DFT results

Compound; Space group; Case; Method; Remark; Result
fluorinated monoclinic HfO2(001), with 7.6 bridging F per nm²; -; N atom (bonded to N and O) of intact adsorbed N2O, coverage 0.95 per nm²; PBEsol ΔSCF on r2SCAN+rVV10 geometries; "not checked against measurements; one of several forms of this termination; the surface is metastable, as it has a lower form; less sure, as electrons probably drifted into a level that the hole pulls down"; core-level N 1s binding-energy shift (relative to N bonded to N and O in gaseous N2O) -0.90 eV
SiO2 on Si3N4; -; "N atom (bonded to 3 Si at 1.75 to 1.76 Å; 4.8 Å from the defect's centre; 5.0 Å into the amorphous Si3N4 from the other interface) at an N vacancy (charge -3; 6.2 Å into the amorphous Si3N4 from the interface) in a stack"; HSE06 ΔSCF; "atoms' shifts narrowly missed their lab check; one small model of the interface; not converged with the cell's size"; core-level N 1s binding-energy shift (relative to the same atom without the defect) -1.38 eV
clean Ge(100)-p(2×2) surface with asymmetric dimers; -; N atom (bonded to 2 C and Si) of intact adsorbed SiH3(NiPr2), adsorption density 0.78 nm⁻²; HSE06 ΔSCF on r2SCAN+rVV10 geometries; not checked against measurements; core-level N 1s binding-energy shift (relative to N bonded to 2 C and Si in gaseous SiH3(NiPr2)) -0.24 eV
bare Rh(111); -; N atom (bonded to H, and to 3 Rh of the surface) of intact adsorbed NH, coverage 1.01 per nm²; PBEsol ΔSCF on r2SCAN+rVV10 geometries; not checked against measurements; core-level N 1s binding-energy shift (relative to N bonded to 3 H in gaseous NH3, after adding the adsorbate-free surface's work function) -2.35 eV
bare Si(100), with buckled dimers (p(2×2)); -; N atom (bonded to 2 C and Ta) of intact adsorbed Ta(NtBu)(NEt2)3, coverage 0.42 per nm²; HSE06 ΔSCF on r2SCAN+rVV10 geometries; "not checked against measurements; at best metastable, as a reacted form is lower"; core-level N 1s binding-energy shift (relative to N bonded to 2 C and Ta in gaseous Ta(NtBu)(NEt2)3) 0.42 eV
distorted, bare (100) slab of cubic TaN; -; "N atom (bonded to 2 C and Hf, and to Ta of the surface; N-C 1.47 to 1.48 Å, N-Hf 2.13 Å, N-surface Ta 2.37 Å) of intact adsorbed Hf(NEtMe)4, adsorption density 0.65 nm⁻²"; RPBE ΔSCF on r2SCAN+rVV10 geometries; "not checked against measurements; the thin slab distorts; the surface is metastable, as it has a lower form; the slab is probably too thin, so it may be 0.4 eV off; the hole is probably overscreened in this small cell"; core-level N 1s binding-energy shift (relative to N bonded to 2 C and Hf in gaseous Hf(NEtMe)4, after adding the adsorbate-free surface's work function) 0.20 eV
Si3N4 on the polar faces of GaN; -; "N atom (bonded to 2 Si at 1.63 to 1.65 Å with an angle of 117°; 2.7 Å from the defect's centre; 3.5 Å into the amorphous Si3N4 from the interface at the Ga face (0001) of GaN) at an N vacancy (charge -1; 5.1 Å into the amorphous Si3N4 from the interface at the Ga face (0001) of GaN) in a stack"; HSE06 ΔSCF; "atoms' shifts narrowly missed their lab check; one small model of the interface; includes a wider rearrangement of the stack; atoms move off their sites; a lower structure may be missing"; core-level N 1s binding-energy shift (relative to the same atom without the defect) -2.19 eV
Si3N4 on Si(001); -; "N atom (bonded to 3 Si at 1.76 to 1.82 Å; 3.6 Å from the defect's centre; 0.3 Å into the amorphous Si3N4 from the interface) at an N vacancy with added H (charge 0; 0.3 Å into the amorphous Si3N4 from the interface) in a stack"; PBEsol ΔSCF on HSE06 geometries; "atoms' shifts narrowly missed their lab check; one small model of the interface; atoms move off their sites"; "core-level N 1s binding-energy shift (relative to the same atom without the defect) 0.00 eV; initial-state part of the N 1s shift (relative to the same atom without the defect) 0.18 eV; final-state (screening) part of the N 1s shift (relative to the same atom without the defect) -0.18 eV"
In2O3(111) (bixbyite, clean surface); -; "N atom (bonded to 2 C and Hf, and to In of the surface; one of 2 alike) of intact adsorbed Hf(NEtMe)4, adsorption density 0.56 nm⁻²"; PBEsol ΔSCF on r2SCAN+rVV10 geometries; not checked against measurements; core-level N 1s binding-energy shift (relative to N bonded to 2 C and Hf in gaseous Hf(NEtMe)4) 0.70 eV
h-BN; P63/mmc; C on B's site next to a vacancy of N, at the measured lattice, charge -2, atom: N with 2 B at 1.44 to 1.49 Å and 1 C at 1.85 Å, 1.3 Å from the defect; PBEsol ΔSCF on r2SCAN geometries; such values missed their lab check; core-level N 1s binding-energy shift (relative to the perfect crystal) -1.89 eV
bare β-Si3N4(0001); -; "N atom (bonded to H, C and Si, and to Si of the surface; donating an H bond to N; N-C 1.56 Å, N-Si 1.93 Å, N-surface Si 1.86 Å) of intact adsorbed SiH2(NHtBu)2, coverage 0.67 per nm²"; HSE06 ΔSCF on r2SCAN+rVV10 geometries; "not checked against measurements; the surface is metastable, as it has a lower form; partly dissociated, with a bond stretched by over 18%; at best metastable, as a reacted form is lower"; core-level N 1s binding-energy shift (relative to N bonded to H, C and Si in gaseous SiH2(NHtBu)2) 1.25 eV
hydroxylated α-Al2O3(0001) termination with 15.3 μ-OH/nm²; -; "N atom (in C8H24N4Ta; bonded to 2 C and Ta; accepting an H bond from O; one of 4 alike) of the adsorbed product of the step O-H* + Ta(NMe2)5 → O-Ta(NMe2)4* + HNMe2, adsorption density 0.73 nm⁻²"; HSE06 ΔSCF on r2SCAN+rVV10 geometries; "not checked against measurements; the product may have lower forms"; core-level N 1s binding-energy shift (relative to N bonded to 2 C and Ta in gaseous Ta(NMe2)5, a mean over 5 such atoms) -1.15 eV